Within ωB97X-D3(BJ), the gas-phase protolysis InCl3 + CH3CH2OH → In(CH3CH2O)Cl2 + HCl is found to have a r_In–O (new bond in product 1) of 1.95 Å, a MBO of the newly formed In–O bond in product 1 of 1.00, an In Hirshfeld charge (first product) of 0.70 e, a d(H–Cl) of the new bond in the second product of 1.28 Å and a Mayer's bond order for the new hydrogen-chlorine bond in the second-listed product of 0.99. Within ωB97X-D3(BJ), the vapor-phase protolysis InCp + CH3OH → In(CH3O) + C5H6 is found to have a r_In–O (new bond in product 1) of 2.01 Å, a MBO of the newly formed In–O bond in product 1 of 0.86, an In Hirshfeld charge (first product) of 0.36 e, a d(H–C) of the new bond in the second product of 1.11 Å and a Mayer's bond order for the new hydrogen-carbon bond in the second-listed product of 0.92.